First-principles data

Crystal & Symmetry & Functional & Resistivity–mean free path product along the worst axis [×10⁻¹⁶ Ω m²] \\
\hline
tetragonal AgAs4Ba2Cu3 & P-4m2, #115 & r²SCAN & 59.2 \\